Simulation summary

| compound | system | method | remark | result |
|---|---|---|---|---|
| free-standing (111) slab of nonpolar orthorhombic (Pbcn) HfO2 with 5 cation layers | hkl in the 4.9 × 5.7 × 5.2 Å cell setting, 4 H2O/48 Å² adsorbed on each face | r2SCAN+rVV10 | not checked against measurements; some molecules are loosely bound and turn easily; sensitive to the arrangement of H; the k-mesh can miss a band edge | χ (from bulk CBM, face with higher E_vac) 1.92 eV; Eea relative to the bulk conduction-band edge (face with the lower vacuum energy) 1.50 eV |
| free-standing (001) slab of monoclinic (P21/c) Hf0.5Zr0.5O2 with 6 cation layers | 1 additional O incorporated as peroxide at each surface, cell area 27 Å², Hf and Zr on alternating atomic planes | one-shot HSE06 on r2SCAN+rVV10 orbitals and geometries | not checked against measurements; the k-mesh can miss a band edge | χ (from bulk CBM, face with higher E_vac) 3.10 eV; Eea relative to the bulk conduction-band edge (face with the lower vacuum energy) 2.77 eV |
| freestanding anatase-phase (I41/amd) TiO2 nanosheet with (001) faces and 6 cation layers | biaxially strained by +2%, no adsorbates | one-shot HSE06 on r2SCAN+rVV10 orbitals and geometries | not checked against measurements; one-shot gaps come out too wide in this compound; the k-mesh can miss a band edge | electron affinity averaged over both surfaces 3.78 eV; calculated energy gap (counting any surface states) 3.58 eV |
| unsupported 6-cation-layer ZrO2 (100) slab cleaved from the antipolar Pbca phase | Miller indices refer to a 10.1 × 5.3 × 5.1 Å cell, 1 O per 27 Å² cell on each surface replaced by 2 Cl each | r2SCAN+rVV10 | not checked against measurements; the k-mesh can miss a band edge | EA (bulk band edge, mean of both faces) 4.67 eV |
| isolated Al2O3(100) slab of 4 cation layers built from the θ phase (C2/m) | indices in the a, b, c = 11.8, 2.9, 5.6 Å setting, adsorbate-free | r2SCAN+rVV10 | not checked against measurements; the k-mesh can miss a band edge | EA (bulk band edge, mean of both faces) 1.49 eV |